Al4B2N3Sb3 (P3m1), on the lattice of Al4B2N3As3 by rev-vdW-DF2 → DOS within ~0.4 eV of EF 0.263 states/eV per atom
BSb (I4/mmm, no. 139) by DFT-PBEsol (remark: doubtful) → DOS within ~0.4 eV of EF 0.416 states/eV per atom
ordered PdSe0.5S1.5 (Pc, no. 7), (001) biaxial strain, ε = -0.8% by rev-vdW-DF2 → DOS within ~0.4 eV of EF 0.189 states/eV per atom, strain-induced change in total energy 1.125 meV atom⁻¹, ⟨σ∥⟩ (tension positive) -1.046 GPa
cobalt pentlandite (Co9S8), (001) biaxial strain, ε = -1% by DFT-r2SCAN → DOS within ~0.4 eV of EF 0.401 states/eV per atom, strain-induced change in total energy 2.540 meV atom⁻¹, ⟨σ∥⟩ (tension positive) -2.905 GPa
Zn2Cd3Sn3O8 (P4mm, no. 99), external pressure of 4 GPa by r2SCAN+rVV10 → DOS within ~0.4 eV of EF 0.197 states/eV per atom
Zr3Si (P42/n, no. 86) by BLYP → DOS within ~0.4 eV of EF 1.018 states/eV per atom
Sn4Si4C5Ge3 (P3m1, no. 156), (10-10) in-plane biaxial strain of +2.25%, no out-of-plane cell relaxation by rev-vdW-DF2 → DOS within ~0.4 eV of EF 0.150 states/eV per atom, strain-induced change in total energy 8.098 meV atom⁻¹, ⟨σ∥⟩ (tension positive) 3.051 GPa
ordered Sn0.25Si0.75 (P21/m, no. 11) by SCAN → DOS within ~0.4 eV of EF 0.095 states/eV per atom
TaSn3Se8 (P2/m, no. 10), (010) biaxial strain, ε = -0.5% by PBE+D3(BJ) → DOS within ~0.4 eV of EF 0.243 states/eV per atom, strain-induced change in total energy 0.320 meV atom⁻¹, ⟨σ∥⟩ (tension positive) -0.400 GPa
WSe3 (P6/mmm, no. 191) by DFT-PBEsol → DOS within ~0.4 eV of EF 0.749 states/eV per atom
Hf4Ti3C3N4 (I4mm, no. 107) by DFT-PBE → DOS within ~0.4 eV of EF 0.320 states/eV per atom
Co3PdSi8 (Pmmm, no. 47) by DFT (LDA) → DOS within ~0.4 eV of EF 0.288 states/eV per atom
V2WMoS8 (Pmm2) by r2SCAN+rVV10 (remark: doubtful) → DOS within ~0.4 eV of EF 0.430 states/eV per atom
Ru11Pt (Pmm2) by DFT (LDA) → DOS within ~0.4 eV of EF 0.870 states/eV per atom
Sr2CrO4 (Fmmm, no. 69) by DFT-r2SCAN (remark: not the ground state) → DOS within ~0.4 eV of EF 0.532 states/eV per atom, largest local spin magnetic moment μ_spin 2.006 Bohr magnetons
FePtNi6 (Cmcm, no. 63), (010) in-plane biaxial strain of +1.5%, no out-of-plane cell relaxation by DFT-PBEsol → DOS within ~0.4 eV of EF 1.191 states/eV per atom, spin polarization P close to the Fermi level -54.49 %, largest local spin magnetic moment μ_spin 2.894 Bohr magnetons, strain-induced change in total energy 8.229 meV atom⁻¹, ⟨σ∥⟩ (tension positive) 7.471 GPa
Ta2Hf3Si (P63/mmc, no. 194) by MS2 → DOS within ~0.4 eV of EF 0.802 states/eV per atom
Sb6C5Se5 (Cm, no. 8) by DFT-PBEsol → DOS within ~0.4 eV of EF 0.250 states/eV per atom
Co4NiSi10 (Immm), +1.6% biaxial strain in the (001) plane, other dimensions held by DFT-PBEsol → DOS within ~0.4 eV of EF 0.311 states/eV per atom, strain-induced change in total energy 8.045 meV atom⁻¹, ⟨σ∥⟩ (tension positive) 6.343 GPa
SnSi5C3Ge3 (Cm, no. 8) by DFT-PBEsol → DOS within ~0.4 eV of EF 0.240 states/eV per atom
Ge3Si5C5Sn3 (P3m1, no. 156), uniaxial strain ε = +1% along [1-100] by revTPSS → DOS within ~0.4 eV of EF 0.161 states/eV per atom
Ti8Si7Ge (P2/m), -2.4% uniaxial strain along [100] by vdW-DF-C09 → DOS within ~0.4 eV of EF 0.587 states/eV per atom
Hf2VN3 (P-3m1, no. 164), (11-20) biaxial strain, ε = +2.4% by DFT-PBE → DOS within ~0.4 eV of EF 0.480 states/eV per atom, strain-induced change in total energy 14.20 meV atom⁻¹, ⟨σ∥⟩ (tension positive) 9.050 GPa
InNaO (P4/mmm, no. 123) by DFT-PBE → DOS within ~0.4 eV of EF 0.238 states/eV per atom
ZrMoSe5 (Pm, no. 6), external pressure of 2.5 GPa by DFT (LDA) (remark: doubtful: the cells may differ in a second way, such as a distortion that only some of them made, so their differences needn't come from the stated change) → DOS within ~0.4 eV of EF 0.484 states/eV per atom
Ta6CN2 (P-31m, no. 162), ordered P-31m structure with 67% unlike-atom pairs by rSCAN → DOS within ~0.4 eV of EF 0.304 states/eV per atom
ordered W0.5Mo0.5N (P-6m2, no. 187), ordered P-6m2 structure with 12% unlike-atom pairs by vdW-DF-cx → DOS within ~0.4 eV of EF 0.462 states/eV per atom
V3Se4 (C2/m, no. 12), spin-polarized, FM by vdW-DF-cx → DOS within ~0.4 eV of EF 0.592 states/eV per atom, spin polarization P close to the Fermi level 20.99 %, largest local spin magnetic moment μ_spin 1.914 Bohr magnetons
TiTa2V5C4 (P3m1, no. 156), (0001) biaxial strain, ε = -1.5% by DFT-PBE → DOS within ~0.4 eV of EF 0.610 states/eV per atom, strain-induced change in total energy 8.296 meV atom⁻¹, ⟨σ∥⟩ (tension positive) -7.896 GPa
Mo5B2Si (I4/mcm, no. 140) by SCAN → DOS within ~0.4 eV of EF 0.584 states/eV per atom
Co12ZnAl3 (P4/mmm, no. 123) by DFT-PBE → DOS within ~0.4 eV of EF 1.440 states/eV per atom, spin polarization P close to the Fermi level -75.67 %, largest local spin magnetic moment μ_spin 1.582 Bohr magnetons
Ti8C5 (R-3m, no. 166), uniaxial strain ε = +1.5% along [0001] by DFT-PBE → DOS within ~0.4 eV of EF 0.520 states/eV per atom, strain-induced change in total energy 2.339 meV atom⁻¹, axial stress under uniaxial loading (tensile positive) 3.989 GPa